Q: What does LDA give for monoclinic HfZr₂Ti₆CN₂ [Cm]?
A: The volume is 14 Å3/atom.

Q: What does MN15-L give for orthorhombic GaAlBP₃ [Imm2]?
A: The effective mass of electrons is 0.36 m_0.

Q: What does PBEsol give for monoclinic cesium cadmium tin telluride Cs₂Cd₂SnTe₄ [C2/m] (-2% [100] uniaxial strain)?
A: The ε(0) is 22.

Task: estimate the PBEsol result for orthorhombic germanium disulfide [Fdd2] (+3% shear deformation between [001] and [010]) (remark: without LO-TO splitting).
Answer: highest optical phonon frequency at Γ 428 cm-1

Task: estimate the PBEsol on HSE06 bands + SOC result for B3P2Sb [P3m1] (-0.75% biaxial strain in the (0001) plane).
Answer: direction-averaged μe at 300 K 732.7 cm²/(V s), electron mobility at 300 K averaged over directions in the strained plane 711.2 cm²/(V s), cross-plane electron mobility (normal to the strained plane, 300 K) 775.7 cm²/(V s), μh (300 K, directional average) 1770 cm²/(V s), mean in-plane hole mobility at 300 K (plane of strain) 2371 cm²/(V s) and hole mobility μ⊥ at 300 K (perpendicular to the strain plane) 568.5 cm²/(V s)

Q: What does r²SCAN give for tetragonal Ga₄BAs₅ [I-4m2] (-1% [100] uniaxial strain)?
A: The volume is 21 Å3/atom.

Q: What does rVV10 give for trigonal InAl₃P₃N [P3m1] (remark: without LO-TO splitting)?
A: The highest optical phonon frequency at Γ is 670 cm-1.

Task: estimate the PBEsol result for hexagonal BaMgOPo [P6₃mc] ((0001) plane strained biaxially by +1%).
Answer: volume 28 Å3/atom

Q: What does HSE06 give for rhombohedral magnesium beryllium sulfide Mg₃BeS₄ [R-3m] (remark: doubtful: it includes the strain energy of another functional's geometry)?
A: The E_f is -1.3 eV per atom.

Q: What does r2SCAN+SOC give for rhombohedral cadmium mercury beryllium telluride CdHg₂Be₂Te₅ [R3m] (remark: doubtful: it includes the strain energy of another functional's geometry)?
A: The E_f is -0.3 eV per atom.

Q: What does PBEsol give for rock-salt barium telluride (1 GPa)?
A: The mh* (harmonic average over directions) is 0.338 m_0.

Task: estimate the HISS result for ZnGa2O4 [Cmcm].
Answer: effective mass of electrons 0.28 m_0

Task: estimate the r²SCAN result for tetragonal strontium zinc phosphide SrZn₂P₄ [I4/mmm].
Answer: ρ 3.921 g/cc, average distance from each atom to its closest neighbor 2.507 Å, a-axis length 6.535 Å, unit-cell edge length c 6.790 Å and ⟨dNN⟩ (Zn site, 4-fold coordination) 2.366 Å

Q: What does r2SCAN+D3(BJ) give for tetragonal lithium tetraiodoaluminate [I-4]?
A: The E_f is -1.2 eV per atom.

Task: estimate the PBEsol result for rhombohedral cadmium lead fluoride CdPbF₆ [R-3] (same cell size and shape as MgPbF₆).
Answer: calculated Eg 2.4 eV

Task: estimate the PBEsol result for rhombohedral rubidium beryllium phosphide Rb₄BeP₂ [R-3m] (remark: doubtful).
Answer: average electronic part of the relative permittivity 4.548 and polarization-averaged long-wavelength refractive index 2.133

Task: estimate the optB86b-vdW result for rhombohedral intermetallic SrCaAuGa [R3m] (same cell size and shape as SrCaRhGa).
Answer: density of states within about 0.2 eV of the Fermi energy 0.877 states/eV per atom and mean magnitude of the group velocity on the Fermi surface 3.506 10⁵ m/s

Q: What does PBEsol give for TiMo6Ga [Amm2]?
A: The E_f is -0.1 eV per atom.

Task: estimate the HSE06 result for LaRh2B2P [I4/mmm].
Answer: frequency of the lowest Γ-point optical mode (negative values denote imaginary frequencies) -91.51 cm-1

Task: estimate the r²SCAN result for cubic intermetallic ZrCr₂ [Fd-3m] (same cell size and shape as NbCr₂).
Answer: calculated Eg 0.0 eV

Q: What does PBEsol give for tetragonal intermetallic RhNiCd₂ [P4/mmm] (remark: without LO-TO splitting)?
A: The highest optical phonon frequency at Γ is 230 cm-1.

Q: What does PBEsol give for tetragonal intermetallic ZrTi₃Zn₄ [P4mm] (remark: without LO-TO splitting)?
A: The highest optical phonon frequency at Γ is 258 cm-1.

Task: estimate the HSE06 result for hexagonal Ca₂Cu₂PAs [P-6m2] (-0.8% [1-100] uniaxial strain) (remark: doubtful).
Answer: calculated direct gap Eg,dir 1.346 eV

Task: estimate the AM05 result for Co2FeSi [Fm-3m] (remark: without LO-TO splitting).
Answer: highest optical phonon frequency at Γ 338 cm-1